Q: What does LAK on r²SCAN geometries give for an In atom (bonded to 5 O at 2.05 to 2.26 Å) in a-InGaZnO4 cooled at a rate of 3 × 10¹² K/s (pristine, quenched model 3) (remark: such values missed their lab check, which had only other elements; a learned potential made the glass)?
A: The quadrupole coupling C_Q of ¹¹⁵In is 149 MHz.